First-principles data

compound & space group & functional & colour CIELAB (L*) & colour CIELAB (a*) & colour CIELAB (b*) & colour CIELAB (C*) \\
\hline
LaSi2 & P6/mmm & r2SCAN & 82 & -1 & 5 & 5 \\
thiospinel CuIr₂S₄ & - & r2SCAN & 66 & -2 & -1 & 2 \\
Y-Ni-Ir-Ga compound Y₂Ni₃IrGa₄ & P4̄m2 & r2SCAN & 79 & 1 & 5 & 5 \\
Sc-Ni-Pt-Ga compound Sc₂NiPtGa₄ & Amm2 & r2SCAN & 77 & 1 & 3 & 3 \\
strontium cobalt carbide (SrCoC) & P2₁/c & r2SCAN & 73 & -1 & 4 & 4 \\
calcium zinc nitride (Ca₂ZnN) & Cmcm & r2SCAN & 71 & 0.00 & 4 & 4 \\
ordered RhSn₀.₇₅Si₀.₂₅ & Pm & r2SCAN & 78 & -1 & 5 & 5 \\
Ti-Nb-Ir compound Ti₃NbIr & P1̄ & r2SCAN & 81 & -1 & 5 & 5 \\
Nb-Fe-Pt compound NbFe₂Pt & P4/mmm & r2SCAN & 83 & -1 & 1 & 1 \\
nickel copper germanide (Ni₃Cu₂Ge) & Cmmm & r2SCAN & 83 & -1 & 8 & 8 \\
Ca4In3Ge4 & C2/m & r2SCAN & 78 & 1 & -3 & 3 \\
Ho-Fe-Al compound HoFe₄Al₈ & I4/mmm & r2SCAN & 75 & 4 & 1 & 4 \\